Crystal	Symmetry	Functional	Result
cubic AlSb	#221	DFT-PBEsol	density of states within about 0.2 eV of the Fermi energy 0.519 states/eV per atom
VTa5C6	P-3m1	DFT-r2SCAN	volume 11 Å³ per atom
monoclinic Nb3ZrC2N2	#6	DFT-PBEsol	density of states within about 0.2 eV of the Fermi energy 0.550 states/eV per atom
hexagonal Al3Gd3B2Si	#194	PBE+U	volume 19 Å³ per atom